First-principles data

| formula | space group | experiment | functional | remark | formation energy [eV per atom] |
|---|---|---|---|---|---|
| Ta5MoN6 | P-6 | - | N12 | - | -0.93 |
| orthorhombic titanium vanadium tantalum oxide (TiVTa2O8) | No. 44 | - | hybrid DFT (HSE06) | - | -2.96 |
| rhombohedral PbGe3Si2N8 | No. 160 | - | PET-OMat-S (machine-learned potential) | - | -0.04 |
| orthorhombic Rh6Li3Si2Ge | No. 71 | - | PET-MAD-S 1.6 (machine-learned potential) | - | -0.80 |
| CaRhO6Cl | P312 | - | LAK | - | -0.82 |
| MnRuNiAl | F-43m | - | AM05 | - | -0.31 |
| orthorhombic lanthanum aluminum silicide (La2AlSi2) | No. 71 | - | DFT-PBEsol | - | -0.68 |
| trigonal magnesium bismuth oxide (MgBi2O6) | No. 162 | - | r²SCAN+D3(BJ)-ATM | - | -1.32 |
| hexagonal Ti-Cu compound TiCu2 | No. 191 | - | DFT (r2SCAN) | - | -0.11 |
| orthorhombic Cu-In compound Cu2In | No. 63 | Cu2In (η, P63/mmc): formation enthalpy -24 kJ/mol | r²SCAN+SOC | - | 0.01 |
| Ga3BN3P | P3m1 | - | hybrid DFT (HSE06) | doubtful: it includes the strain energy of another functional's geometry | -0.51 |
| trigonal strontium cobalt phosphide (SrCo2P2) | No. 154 | - | SevenNet-l3i5 (machine-learned potential) | - | -0.76 |
| CrTiCoSi | F-43m | - | SevenNet-0 (machine-learned potential) | - | -0.54 |
| tetragonal Ta-Zr-Ru compound Ta2Zr2Ru | No. 139 | - | hybrid DFT (HSE06) | doubtful: it includes the strain energy of another functional's geometry | -0.17 |
| monoclinic At2I | No. 5 | - | DFT (LDA) | - | -0.36 |
| orthorhombic In2CuLiTe2Se2 | No. 42 | - | PET-OMat-S (machine-learned potential) | - | -0.55 |